| formula | case | theory | remark | result |
|---|---|---|---|---|
| amorphous oxide with a metal composition of In:Ga:Zn = 1:4:1 | O atom (of those within 4 Å) whose 1s level changes most at an O vacancy holding two H (charge 0) | LAK on r²SCAN geometries | such values missed their lab check; a learned potential made the glass; some sites include a lasting rearrangement of the glass | mean abs(C_Q) of ¹⁷O over 8 sites 3.25 MHz; smallest magnitude of C_Q = e²qQ/h for ¹⁷O among 8 sites 1.09 MHz; maximum magnitude of the ¹⁷O quadrupolar coupling constant C_Q over 8 sites 5.93 MHz; SD (1σ) of abs(C_Q) for ¹⁷O over 8 sites 1.49 MHz |
| amorphous In-Ga-Zn oxide (In:Ga:Zn = 2:1:3) | O atom (of those within 4 Å) whose 1s level changes most at an O vacancy (charge 0) | DFT-r2SCAN | such values missed their lab check; a learned potential made the glass; some sites may ionize in a larger cell; some sites include a lasting rearrangement of the glass | mean absolute value of C_Q(O-17) over the 5 sites bonded to 1 In, 1 Ga plus 2 Zn 2.37 MHz |